Simulation summary

a-InGaZnO<sub>4</sub> at a low density of 4.75 g/cm³, O atom (bonded to 1 Ga and 2 Zn; 3.63 Å from the defect) at an O vacancy (charge +2; the missing O was bonded to 2 In and 1 Zn; nearest metals In at 2.5 Å, Zn at 2.6 Å, In at 2.7 Å, Ga at 3.3 Å and Ga at 3.6 Å) | r2SCAN meta-GGA (remark: not checked against measurements; a learned potential made the glass; the structure isn't a minimum in HSE06; includes a lasting rearrangement of the glass; without the cell's charged background, about 0.2 eV higher per unit of positive charge; with the core hole its sign may differ) | ΔE<sub>B</sub>(O 1s, initial state) with respect to the pristine-film O average 0.04 eV | O 1s binding energy shift without final-state effects, relative to the same atom in the absence of the defect 0.16 eV